Relaxed structures from a DFT study of Al on Zr's site next to N on O's site in HfZrO4 (Pc); polar orthorhombic phase, Hf and Zr in alternate (001) planes, on the O site with 1 Hf and 2 Zr at a mean 2.11 Å

They can include metastable forms, forms that only their symmetry keeps from distorting, and reference structures, such as a clean host or a free molecule. Many lattices were held, and may come from another functional. Learned potentials proposed many of the starting structures, and made any amorphous part.

A supercell with the defect (1 Al, 24 Hf, 1 N, 95 O and 23 Zr atoms, charge +3, net moment 1 μB), relaxed in HSE06:
144
Lattice="-5.2731 -10.1022 5.0861 -5.25 5.0511 -10.1482 5.2808 -5.0511 -10.1641" pbc="T T T"
O -1.711 -2.267 -18.249
Al 0.019 -0.205 -17.81
N -0.614 -2.023 -17.548
O -1.367 -4.882 -16.475
O -1.307 0.258 -16.531
O -0.776 -2.308 -16.241
Hf -2.409 -6.246 -15.206
Hf 0.255 -3.974 -15.205
Hf -2.478 -1.121 -15.241
O -3.809 -5.266 -13.958
O -1.155 -4.901 -13.961
O -3.8 -0.187 -13.972
O -1.183 0.173 -13.983
O -1.855 -2.225 -13.577
O 0.737 -2.853 -13.496
O -1.915 -7.226 -13.425
O -4.529 -2.89 -13.429
O -4.636 -8.066 -13.297
Zr -2.704 -8.892 -12.651
Zr -0.128 -6.252 -12.665
Zr -5.406 -6.231 -12.659
Zr -2.753 -3.867 -12.699
Zr 2.503 -3.848 -12.709
Zr -0.139 -1.178 -12.696
Zr -2.762 1.208 -12.676
O -4.04 -10.198 -11.41
O -1.396 -9.939 -11.401
O -4.01 -5.215 -11.411
O 1.272 -5.238 -11.422
O -1.372 -4.863 -11.415
O 3.881 -4.863 -11.442
O -4.035 -0.223 -11.428
O -1.415 0.178 -11.407
O -0.698 -7.253 -10.884
O -3.329 -2.828 -10.909
O 1.91 -2.845 -10.909
O -5.985 -2.186 -10.871
O -0.743 -2.196 -10.898
O -3.412 2.204 -10.854
O -3.309 -7.873 -10.841
O -5.953 -7.194 -10.825
Hf -5.143 1.087 -10.309
Hf -2.476 -11.269 -10.17
Hf 2.831 -6.165 -10.213
Hf -5.051 -3.86 -10.157
Hf 0.19 -3.869 -10.171
Hf -5.049 -8.855 -10.088
Hf 0.206 -8.919 -10.146
Hf -2.428 -6.198 -10.133
Hf -2.438 -1.163 -10.128
O -3.819 -10.271 -8.885
O -1.194 -9.914 -8.897
O 1.471 -5.259 -8.894
O -3.811 -5.192 -8.881
O -1.169 -4.855 -8.887
O -6.446 -4.836 -8.875
O 4.048 -4.841 -8.932
O -6.466 0.245 -8.89
O -3.865 0.156 -8.859
O -1.156 0.166 -8.874
O -1.919 -12.288 -8.399
O 0.816 -7.913 -8.364
O 0.707 -2.88 -8.381
O -4.51 -2.773 -8.402
O -4.537 -7.9 -8.306
O -7.186 -7.226 -8.339
O -1.88 -7.228 -8.347
O -7.191 -2.138 -8.328
O -1.935 -2.135 -8.334
Zr -0.187 -11.303 -7.63
Zr 2.385 -9.07 -7.553
Zr -2.767 -8.912 -7.597
Zr -5.422 -6.212 -7.593
Zr -0.143 -6.24 -7.61
Zr -8.028 -3.862 -7.599
Zr -2.763 -3.855 -7.599
Zr 2.462 -3.834 -7.623
Zr -5.42 -1.17 -7.601
Zr -0.106 -1.199 -7.61
Zr -2.614 1.148 -7.494
O -4.044 -10.282 -6.334
O 1.226 -10.311 -6.331
O -1.403 -9.926 -6.336
O -9.298 -5.223 -6.324
O -4.038 -5.229 -6.337
O 1.252 -5.227 -6.34
O -6.672 -4.863 -6.319
O -1.389 -4.876 -6.345
O -3.987 -0.218 -6.325
O -1.355 0.138 -6.3
O -3.426 2.212 -5.863
O -0.735 -12.3 -5.811
O -3.352 -7.908 -5.781
O 1.901 -7.904 -5.799
O -6.021 -7.251 -5.786
O -0.713 -7.253 -5.8
O -3.342 -2.885 -5.774
O 1.917 -2.848 -5.802
O -5.969 -2.206 -5.809
O -0.711 -2.22 -5.795
O -8.616 -2.857 -5.747
Hf 0.186 -13.956 -5.131
Hf -2.456 -11.267 -5.067
Hf -5.08 -8.915 -5.073
Hf 0.173 -8.926 -5.059
Hf -7.741 -6.226 -5.062
Hf -2.45 -6.226 -5.079
Hf -5.085 -3.894 -5.065
Hf 0.183 -3.883 -5.067
Hf -2.421 -1.237 -5.042
O -3.825 -10.281 -3.806
O -1.194 -9.924 -3.81
O -9.132 -5.221 -3.783
O -3.84 -5.243 -3.811
O -6.473 -4.891 -3.795
O -1.199 -4.884 -3.822
O -3.819 -0.178 -3.816
O -1.184 0.163 -3.805
O -1.94 -12.258 -3.257
O -4.594 -7.928 -3.261
O -7.316 -7.242 -3.266
O -1.932 -7.24 -3.277
O -4.564 -2.878 -3.265
O 0.69 -2.9 -3.244
O -1.923 -2.183 -3.238
Zr -0.168 -6.281 -2.566
Zr -2.79 -8.926 -2.532
Zr -5.431 -6.247 -2.522
Zr -2.811 -3.876 -2.544
Zr -0.132 -1.187 -2.529
O -1.399 -9.904 -1.264
O -4.057 -5.228 -1.254
O -1.413 -4.881 -1.286
O -4.03 -10.281 -1.244
O -6.055 -7.311 -0.763
O -3.373 -7.897 -0.71
O -3.324 -2.85 -0.69
O -0.727 -2.185 -0.643
Hf -2.446 -11.264 0.006
Hf -5.07 -8.931 0.035
Hf -2.463 -6.248 0.001
O -3.826 -10.29 1.283
O -3.88 -5.287 1.268
O -4.569 -7.94 1.834
